Computed values

compound  theory  nearest-neighbour C_ads–N_surf distance [angstrom]  nearest-neighbour C_ads–Ti_surf distance [angstrom]  r_max(C–C), adsorbate-internal bonds [angstrom]  r_max(C–H), adsorbate-internal bonds [angstrom]
CH3CH2C adsorbed on N/Ti-terminated TiN(100)  rev-vdW-DF2  1.41  2.16  1.54  1.11